{"formula": "orthorhombic lead zirconate (PbZrO3)", "sg": "#55", "case": "Hf-for-Zr substitution, 1 of 8 replaced", "xc": "N12", "calculated widest band gap in the vicinity of the Fermi level [eV]": 3.000, "calculated gap between the highest occupied and lowest unoccupied levels [eV]": 3.000}
{"formula": "Heusler TiCo2Al", "sg": "#225", "case": "W-for-Ti substitution, doped with 25% tungsten", "xc": "LDA (VWN)", "electronic DOS in a window of about ±0.4 eV centered on the Fermi energy [states/eV per atom]": 0.715, "spin polarization near the Fermi level [%]": 17.80, "total spin moment ms of the cell [μB]": 5.357, "highest spin magnetic moment among all atomic sites [μB]": 0.694}
{"formula": "monoclinic Pd3Te4", "sg": "#12", "case": "neutral Pd-site vacancy (8-fold site), 28-atom host supercell", "xc": "PBEsol", "electronic DOS in a window of about ±0.4 eV centered on the Fermi energy [states/eV per atom]": 0.524}
{"formula": "LaBiO3", "sg": "P21/c", "xc": "MACE-MPA-0 (machine-learned potential)", "bulk modulus B [GPa]": 43}